First-principles data

crystal	symmetry	system	theory	remark	result
ordered Ge0.625Si0.375	P3m1	-	DFT-r2SCAN	-	computed minimum direct energy gap 0.659 eV
HfNbCN	P3m1	-	DFT-PBE	-	(ρλ)_ab 40.55 10⁻¹⁶ Ω m²; ρλ product along [001] 17.28 10⁻¹⁶ Ω m²
CoTi	R-3m	-	revPBE	-	average DOS within approximately ±0.2 eV of the Fermi level 1.020 states/eV per atom; mean magnitude of the group velocity on the Fermi surface 3.734 10⁵ m/s
LiCd2	P6/mmm	lattice parameters set to LiAg2 values	DFT-PBEsol	-	average DOS within approximately ±0.2 eV of the Fermi level 0.230 states/eV per atom; mean magnitude of the group velocity on the Fermi surface 11.41 10⁵ m/s
SiO2	P6222	+1.5% shear strain between [1-100] and [11-20]	non-SCC DFTB (tight binding)	-	strain-induced change in total energy 0.508 meV/atom; shear stress 0.838 GPa
PdNi	P-6m2	-	AM05	-	total magnetic moment per atom 0.54 μB per atom
BaHgF4	R-3m	lattice parameters set to BaCdF4 values	DFT-PBE	-	computed minimum direct energy gap 2.576 eV
Sr5Rh12Co2C10	Fmmm	-	DFT-PBE	-	largest single-site spin moment (m_max) 0.000 μB
HfTaNbC3	I4mm	-	DFT-PBEsol	-	ρλ product along [001] 8.589 10⁻¹⁶ Ω m²
Li3NiC4	Immm	-	DFT-PBEsol	-	average DOS within approximately ±0.2 eV of the Fermi level 0.125 states/eV per atom
ordered Ge0.5Sn0.5Se2	-	nanosheet, +3.2% in-plane biaxial strain	DFT-PBE	doubtful	effective mass of electrons 0.32 m_e
Tl3AsSe2S	Cm	uniaxial [001] strain of -0.8%	DFT-PBE	doubtful	ε∞ (isotropic average) 9.632; static refractive index n(0) averaged over directions 3.103